When Mo1 Se1 Ta1 [P4/nmm, No. 129] is calculated with rev-vdW-DF2, the density is 10.76 g/cm³, the energy above competing phases is 151 meV/atom and the states at Fermi level is 0.61 per eV per atom. We ran r2SCAN on Cr2 O8 Pb1 Rb2 [R-3m, No. 166] and found that its density is 4.85 g/cm³, its energy above competing phases is -7 meV/atom and its cohesive energy is 4.60 eV/atom. We ran r2SCAN+rVV10 on O1 Te1 Zr1 [P4/nmm, No. 129] and found that its density is 6.53 g/cm³, its energy above competing phases is 21 meV/atom and its cohesive energy is 6.19 eV/atom. We ran r2SCAN on Mn1 O3 V1 [Cc, No. 9] and found that its density is 5.07 g/cm³, its energy above competing phases is 43 meV/atom and its cohesive energy is 5.64 eV/atom. We ran r2SCAN+rVV10 on Cd4 K1 P3 [R-3m, No. 166] and found that its density is 5.02 g/cm³, its energy above competing phases is -32 meV/atom and its cohesive energy is 2.40 eV/atom. When CuNb2CS2 [P3m1] is calculated with r2SCAN, the density is 6.14 g/cm³, the cohesive energy is 5.90 eV/atom and the states at Fermi level is 0.251 per eV per atom. As measured, PdF2 (phase not stated) has a density of 5.76 g/cm³ and a cohesive energy of 3.46 eV per atom (heats of formation). When palladium difluoride [Im-3m, No. 229] is calculated with r2SCAN, the density is 4.76 g/cm³, the energy above competing phases is 143 meV/atom and the cohesive energy is 3.22 eV/atom. When anti-Ruddlesden-Popper Ca<sub>4</sub>Sb<sub>2</sub>O [I4/mmm, No. 139] is calculated with r2SCAN, the density is 3.90 g/cm³, the energy above competing phases is -71 meV/atom and the cohesive energy is 4.18 eV/atom. We ran r2SCAN+rVV10 on Cs1 K1 Pt3 Se4 [Cmme, No. 67] and found that its density is 7.36 g/cm³, its energy above competing phases is 24 meV/atom and its cohesive energy is 4.20 eV/atom. We ran r2SCAN+rVV10 on S3 Ta2 [Pm, No. 6] and found that its density is 8.63 g/cm³, its cohesive energy is 6.37 eV/atom and its states at Fermi level is 0.39 per eV per atom. We ran PBE on Ce1 P2 Re4 [Cmmm, No. 65] and found that its density is 13.87 g/cm³, its energy above competing phases is -42 meV/atom, its cohesive energy is 6.70 eV/atom and its states at Fermi level is 0.76 per eV per atom. When NpGa6 [I4/mcm] is calculated with r2SCAN, the density is 8.07 g/cm³, the energy above competing phases is 22 meV/atom, the cohesive energy is 3.31 eV/atom and the states at Fermi level is 0.22 per eV per atom.